First-principles data

## Li2Ca4AgCd (space group R-3m, #166)
PBE+D3 results
D(E) averaged from about 0.2 eV below to about 0.2 eV above EF: 0.921 states/eV per atom

## TiPtNi2Si8 (space group Cmmm, #65)
r2SCAN results
D(E) averaged from about 0.4 eV below to about 0.4 eV above EF: 0.382 states/eV per atom